| Formula | Space group | System | Functional | Result |
|---|---|---|---|---|
| ordered Ga1.5Al0.5O3 | No. 8 | pressure: 9 GPa | DFT-PBEsol | distance from Ga to its farthest first-shell neighbor 2.028 Å; volume change -4.666 % |
| GaAl2N3 | No. 71 | under biaxial strain of -1% in the (001) plane | DFT-PBE | distance from Ga to its farthest first-shell neighbor 2.105 Å; strain perpendicular to the (001) plane 0.351 % |
| ordered Ga0.5Al0.5As | No. 8 | uniaxial [100] strain of -0.75% | DFT-PBEsol | distance from Ga to its farthest first-shell neighbor 2.466 Å; average Poisson strain 0.161 % |
| In3Ga3N4As2 | No. 8 | under biaxial strain of +1% in the (001) plane | DFT-PBEsol | distance from Ga to its farthest first-shell neighbor 2.340 Å; strain perpendicular to the (001) plane -1.009 % |
| GaAlO3 | No. 8 | uniaxial [001] strain of +0.8% | DFT-PBEsol | distance from Ga to its farthest first-shell neighbor 2.048 Å; average Poisson strain -0.269 % |
| In2GaAlO6 | Cm | +0.5% biaxial strain in the (100) plane | DFT-PBE | distance from Ga to its farthest first-shell neighbor 2.202 Å; strain perpendicular to the (100) plane -0.503 % |
| Fe2Ga | Cmmm | at 6 GPa | DFT-PBEsol | distance from Ga to its farthest first-shell neighbor 2.622 Å; volume change -3.243 % |
| In2GaN3 | Cm | -2.4% uniaxial strain along [001] | DFT-PBE | distance from Ga to its farthest first-shell neighbor 2.033 Å; average Poisson strain 0.753 % |
| Ga-jadeite (NaGaSi2O6) | - | uniaxial [010] strain of +0.75% | DFT-PBE | distance from Ga to its farthest first-shell neighbor 2.128 Å; average Poisson strain -0.178 % |
| In2GaAlAs4 | Pm | +1% biaxial strain in the (001) plane | DFT-PBE | distance from Ga to its farthest first-shell neighbor 2.570 Å; strain perpendicular to the (001) plane -0.679 % |
| InGaSeTe | No. 8 | under biaxial strain of -0.5% in the (100) plane | DFT-PBEsol | distance from Ga to its farthest first-shell neighbor 2.982 Å; strain perpendicular to the (100) plane 0.350 % |
| In2GaAl3P2N4 | No. 1 | - | DFT-PBE | distance from Ga to its farthest first-shell neighbor 2.304 Å |
| InGa4AlN6 | Cm | +2% biaxial strain in the (010) plane | DFT-PBEsol | distance from Ga to its farthest first-shell neighbor 2.034 Å; strain perpendicular to the (010) plane -1.207 % |
| ordered In0.5Ga0.5P | No. 8 | pressure: 1 GPa | DFT-PBEsol | distance from Ga to its farthest first-shell neighbor 2.377 Å; volume change -1.282 % |
| InGaPSb | Pm | -0.75% biaxial strain in the (001) plane | DFT-PBE | distance from Ga to its farthest first-shell neighbor 2.682 Å; strain perpendicular to the (001) plane 0.527 % |
| In2Ga3AlAs6 | No. 1 | under biaxial strain of +1.2% in the (001) plane | DFT-r2SCAN | distance from Ga to its farthest first-shell neighbor 2.503 Å; strain perpendicular to the (001) plane -0.474 % |